First-principles data

PBEsol gives a neutral In-on-Sc antisite in ScPd5In4 in P4/mmm (40-atom cell) a D(E) averaged from about 0.4 eV below to about 0.4 eV above E$_{F}$ of 0.384 states/eV per atom.
PBEsol predicts that Mo-site vanadium (14-fold site) in Mo$_{4}$Co$_{3}$ in #191 (6.25% V substitution) has a D(E) averaged from about 0.4 eV below to about 0.4 eV above E$_{F}$ of 1.072 states/eV per atom.